DFT results

At the r²SCAN level, trigonal PdCuSb₂ in P3̄m1 shows a cell volume per atom of 20.0 Å³/atom.
At the r²SCAN level, orthorhombic BaAsO₂Cl in Cmcm shows a cell volume per atom of 20.0 Å³/atom.